VO(AsO4) [No. 85] was studied in r2SCAN+U, where its optical dielectric constant equals 4.41, its frequency of the lowest-lying optical mode equals 120 cm^-1, its ω_max(Γ) with LO–TO splitting equals 1077 cm^-1, its refractive index for light polarised along the slowest principal axis equals 2.19 and its largest principal Born effective charge of V equals 6.10 e.

Ba4SrO5 [I4/mmm] was studied in HSE, where its formation enthalpy equals -2.6 eV per atom.